r2SCAN meta-GGA gives AgGeF6 in No. 2 a rms displacement at 298 K (Ag, a) of 0.109 Å, a rms displacement at 298 K (Ag, b) of 0.116 Å, a rms displacement at 298 K (Ag, c) of 0.103 Å, a rms displacement at 298 K (Ge, a) of 0.099 Å, a rms displacement at 298 K (Ge, b) of 0.107 Å and a rms displacement at 298 K (Ge, c) of 0.095 Å.
r2SCAN meta-GGA gives MgRh2RuO6 in R3 a rms displacement at 298 K (Mg, c) of 0.072 Å, a rms displacement at 298 K (Mg, perpendicular to c) of 0.070 Å, a rms displacement at 298 K (Rh, c) of 0.052 Å, a rms displacement at 298 K (Rh, perpendicular to c) of 0.052 Å, a rms displacement at 298 K (Ru, c) of 0.053 Å and a rms displacement at 298 K (Ru, perpendicular to c) of 0.053 Å.
r2SCAN+rVV10 predicts that wurtzite GaSb in No. 186 has a rms displacement at 298 K (Ga, c) of 0.107 Å, a rms displacement at 298 K (Ga, perpendicular to c) of 0.113 Å, a rms displacement at 298 K (Sb, c) of 0.098 Å and a rms displacement at 298 K (Sb, perpendicular to c) of 0.107 Å.
r2SCAN+rVV10 gives MoO3-II in P21/m a rms displacement at 298 K (Mo, a) of 0.062 Å, a rms displacement at 298 K (Mo, b) of 0.057 Å, a rms displacement at 298 K (Mo, c) of 0.086 Å, a rms displacement at 298 K (O, a) of 0.093 Å, a rms displacement at 298 K (O, b) of 0.095 Å and a rms displacement at 298 K (O, c) of 0.104 Å.
r2SCAN meta-GGA gives GeSiS4 in No. 82 a rms displacement at 298 K (Ge, c) of 0.094 Å, a rms displacement at 298 K (Ge, perpendicular to c) of 0.096 Å, a rms displacement at 298 K (Si, c) of 0.092 Å, a rms displacement at 298 K (Si, perpendicular to c) of 0.096 Å, a rms displacement at 298 K (S, c) of 0.119 Å and a rms displacement at 298 K (S, perpendicular to c) of 0.107 Å.
r2SCAN meta-GGA predicts that Sr3La(CN2)2F5 in No. 8 has a rms displacement at 298 K (Sr, a) of 0.088 Å, a rms displacement at 298 K (Sr, b) of 0.093 Å, a rms displacement at 298 K (Sr, c) of 0.091 Å, a rms displacement at 298 K (La, a) of 0.077 Å, a rms displacement at 298 K (La, b) of 0.080 Å and a rms displacement at 298 K (La, c) of 0.077 Å.
r2SCAN+rVV10 predicts that Mg2Sn2As3P in No. 5 has a rms displacement at 298 K (Mg, a) of 0.122 Å, a rms displacement at 298 K (Mg, b) of 0.118 Å, a rms displacement at 298 K (Mg, c) of 0.118 Å, a rms displacement at 298 K (Sn, a) of 0.099 Å, a rms displacement at 298 K (Sn, b) of 0.104 Å and a rms displacement at 298 K (Sn, c) of 0.105 Å.
r2SCAN meta-GGA gives Sr2YMnS5 in No. 36 a rms displacement at 298 K (Sr, a) of 0.091 Å, a rms displacement at 298 K (Sr, b) of 0.130 Å, a rms displacement at 298 K (Sr, c) of 0.110 Å, a rms displacement at 298 K (Y, a) of 0.083 Å, a rms displacement at 298 K (Y, b) of 0.101 Å and a rms displacement at 298 K (Y, c) of 0.100 Å.